With RPBE, we obtain for Ru/Cu(110) (single adatom, 1.5% biaxial compression) (remark: not checked against measurements) an activation energy for adatom hopping along the easiest direction of 0.247 eV and an E_a for hopping along the second-fastest diffusion direction of 1.785 eV.